Relaxed structures from a DFT study of the ligand transfer F* + SiH2Cl2 → Cl* + SiH2FCl, which hands Cl to a top Al atom (originally bonded to 3 O and 3 F) on fluorinated α-Al2O3(0001), with 15.3 F per nm²

They can include metastable forms and reference structures, such as a clean host or a free molecule. Learned potentials proposed many of the starting structures, and made any amorphous part.

A slab (Al42Cl2F42H2O42Si), relaxed in r2SCAN+rVV10 with the first 28 atoms held:
131
Lattice="12.5758 0 0 -6.2879 10.891 0 0 0 25" pbc="T T F"
F 10.91 0.639 6
F 1.387 1.123 6.001
F 3.873 1.349 6.001
F 6.419 2.195 6.001
F 9.472 2.679 6
F -0.618 2.905 6
F 1.928 3.751 6
F 4.981 4.235 6
F 7.466 4.461 6
F -2.563 5.307 6
F 0.489 5.791 6
F 2.975 6.017 6
F 5.521 6.863 6
F -4.002 7.347 6
F -1.516 7.573 6
F 1.03 8.419 6.001
F 4.082 8.903 6
F 6.568 9.129 6
F -3.462 9.975 6
F -0.409 10.459 6
F 2.077 10.684 6
Al 5.391 1.038 6.824
Al 0.899 2.593 6.824
Al 8.984 4.149 6.824
Al 4.492 5.705 6.824
Al 0.001 7.261 6.824
Al -4.491 8.817 6.824
Al 3.594 10.373 6.824
Al 2.696 0.519 7.153
Al 10.78 2.074 7.152
Al 6.289 3.63 7.153
Al 1.798 5.187 7.152
Al -2.694 6.742 7.152
Al 5.39 8.298 7.153
Al 0.899 9.854 7.153
O 4.28 0.076 8.066
O 6.779 0.556 8.066
O 9.605 0.924 8.066
O -0.211 1.632 8.066
O 2.287 2.112 8.066
O 5.114 2.479 8.066
O 7.873 3.188 8.066
O 10.371 3.668 8.065
O 0.622 4.036 8.065
O 3.381 4.744 8.065
O 5.88 5.224 8.065
O 8.707 5.592 8.065
O -1.11 6.299 8.066
O 1.389 6.78 8.066
O 4.215 7.148 8.065
O 6.975 7.856 8.066
O -3.103 8.336 8.066
O -0.276 8.703 8.066
O 2.483 9.411 8.066
O 4.982 9.891 8.066
O -4.767 10.259 8.066
Al 0.001 0 8.881
Al 8.085 1.556 8.882
Al 3.594 3.113 8.881
Al -0.897 4.667 8.879
Al 7.187 6.223 8.881
Al 2.695 7.78 8.881
Al -1.796 9.336 8.881
Al 5.39 1.037 9.426
Al 0.9 2.593 9.426
Al 8.984 4.149 9.425
Al 4.492 5.706 9.425
Al 0.001 7.261 9.425
Al -4.491 8.816 9.426
Al 3.593 10.373 9.426
O 8.362 0.114 10.243
O 11.188 0.482 10.242
O 1.113 0.961 10.243
O 3.871 1.668 10.243
O 6.698 2.038 10.242
O 9.197 2.517 10.242
O -0.62 3.224 10.24
O 2.206 3.594 10.243
O 4.704 4.072 10.238
O 7.463 4.782 10.238
O -2.285 5.15 10.241
O 0.215 5.629 10.242
O 2.972 6.337 10.242
O 5.799 6.708 10.239
O 8.299 7.185 10.243
O -1.52 7.89 10.242
O 1.308 8.262 10.242
O 3.807 8.741 10.242
O 6.565 9.448 10.242
O -3.184 9.817 10.243
O -0.685 10.295 10.241
Al 2.697 0.518 11.165
Al 10.78 2.074 11.16
Al 6.286 3.632 11.157
Al 1.8 5.186 11.164
Al -2.695 6.741 11.163
Al 5.39 8.299 11.163
Al 0.898 9.854 11.162
Al 0.001 0 11.476
Al 8.083 1.557 11.481
Al 3.596 3.111 11.478
Al -0.895 4.669 11.472
Al 7.185 6.224 11.477
Al 2.695 7.781 11.477
Al -1.797 9.333 11.477
F 7.05 0.4 12.306
F 9.599 1.248 12.315
F -0.486 1.469 12.311
F 2.567 1.956 12.312
F 5.112 2.797 12.308
F 7.605 3.039 12.303
F -1.923 3.513 12.307
F 0.618 4.354 12.311
F 3.111 4.58 12.311
F 6.143 5.071 12.294
F 8.701 5.904 12.309
F -1.385 6.133 12.313
F 1.667 6.625 12.311
F 4.21 7.467 12.311
F 6.7 7.692 12.311
F -2.825 8.177 12.313
F -0.282 9.018 12.308
F 2.208 9.249 12.312
F 5.26 9.737 12.311
F -4.773 10.578 12.312
F -2.28 10.802 12.312
H 9.525 3.688 14.599
Cl 7.505 1.773 15.32
Cl 7.144 5.106 15.361
Si 8.456 3.559 15.601
H 8.962 3.598 16.984

A slab (Al42Cl2F42H2O42Si), relaxed in r2SCAN+rVV10 with the first 28 atoms held:
131
Lattice="12.5758 0 0 -6.2879 10.891 0 0 0 25" pbc="T T F"
F 10.91 0.639 6
F 1.387 1.123 6.001
F 3.873 1.349 6.001
F 6.419 2.195 6.001
F 9.472 2.679 6
F -0.618 2.905 6
F 1.928 3.751 6
F 4.981 4.235 6
F 7.466 4.461 6
F -2.563 5.307 6
F 0.489 5.791 6
F 2.975 6.017 6
F 5.521 6.863 6
F -4.002 7.347 6
F -1.516 7.573 6
F 1.03 8.419 6.001
F 4.082 8.903 6
F 6.568 9.129 6
F -3.462 9.975 6
F -0.409 10.459 6
F 2.077 10.684 6
Al 5.391 1.038 6.824
Al 0.899 2.593 6.824
Al 8.984 4.149 6.824
Al 4.492 5.705 6.824
Al 0.001 7.261 6.824
Al -4.491 8.817 6.824
Al 3.594 10.373 6.824
Al 2.695 0.519 7.153
Al 10.78 2.075 7.152
Al 6.289 3.631 7.153
Al 1.798 5.186 7.153
Al -2.694 6.742 7.152
Al 5.39 8.298 7.153
Al 0.899 9.854 7.153
O 4.28 0.076 8.066
O 6.778 0.556 8.066
O 9.604 0.923 8.065
O -0.212 1.632 8.066
O 2.287 2.112 8.066
O 5.113 2.48 8.066
O 7.873 3.188 8.065
O 10.372 3.668 8.065
O 0.622 4.036 8.066
O 3.382 4.744 8.066
O 5.88 5.224 8.066
O 8.707 5.592 8.065
O -1.11 6.3 8.066
O 1.388 6.78 8.066
O 4.215 7.147 8.066
O 6.975 7.855 8.066
O -3.103 8.335 8.065
O -0.276 8.703 8.066
O 2.483 9.411 8.066
O 4.982 9.891 8.066
O -4.768 10.259 8.066
Al 0 0 8.881
Al 8.085 1.556 8.88
Al 3.594 3.112 8.883
Al -0.897 4.668 8.881
Al 7.187 6.223 8.881
Al 2.696 7.779 8.881
Al -1.796 9.335 8.88
Al 5.39 1.038 9.425
Al 0.899 2.594 9.426
Al 8.984 4.149 9.425
Al 4.492 5.705 9.426
Al 0.001 7.261 9.426
Al -4.491 8.816 9.425
Al 3.594 10.373 9.426
O 8.361 0.113 10.243
O 11.188 0.482 10.242
O 1.112 0.961 10.241
O 3.871 1.668 10.242
O 6.698 2.038 10.239
O 9.199 2.516 10.239
O -0.621 3.225 10.242
O 2.206 3.593 10.242
O 4.706 4.072 10.242
O 7.464 4.782 10.238
O -2.286 5.15 10.242
O 0.214 5.629 10.242
O 2.971 6.337 10.241
O 5.798 6.706 10.242
O 8.299 7.185 10.242
O -1.52 7.892 10.242
O 1.306 8.263 10.243
O 3.807 8.741 10.242
O 6.565 9.448 10.242
O -3.184 9.818 10.241
O -0.684 10.296 10.242
Al 2.694 0.519 11.159
Al 10.78 2.075 11.163
Al 6.291 3.632 11.158
Al 1.797 5.187 11.162
Al -2.695 6.741 11.163
Al 5.39 8.298 11.163
Al 0.899 9.855 11.163
Al 0 0 11.476
Al 8.087 1.557 11.475
Al 3.594 3.113 11.481
Al -0.897 4.668 11.477
Al 7.186 6.223 11.477
Al 2.695 7.78 11.476
Al -1.796 9.334 11.473
F 7.056 0.405 12.313
F 9.6 1.243 12.311
F -0.485 1.469 12.31
F 2.565 1.954 12.308
F 5.116 2.79 12.306
F 7.608 3.034 12.295
F -1.927 3.513 12.311
F 0.618 4.355 12.311
F 3.11 4.587 12.305
F 6.156 5.066 12.308
F 8.701 5.909 12.311
F -1.384 6.136 12.311
F 1.666 6.625 12.311
F 4.209 7.467 12.311
F 6.701 7.692 12.311
F -2.824 8.181 12.311
F -0.283 9.026 12.314
F 2.208 9.249 12.311
F 5.26 9.736 12.311
F -4.772 10.578 12.31
F -2.283 10.802 12.31
H 5.114 0.822 14.57
Cl 3.68 3.211 15.283
Cl 7 2.808 15.443
Si 5.192 1.873 15.598
H 5.058 1.345 16.966
